DFT results

Pt2Bi3Br2 (R-3m) | r2SCAN+D4 | energy of formation: -0.36 eV/atom
Sc16Pt48B (Fm-3m), no spin | r²SCAN | energy of formation: -1.12 eV/atom
MgTi4S8 (F-43m) | r²SCAN | energy of formation: -1.56 eV/atom
Cs2As6Te (Cm) | r2SCAN+rVV10 | energy of formation: -0.33 eV/atom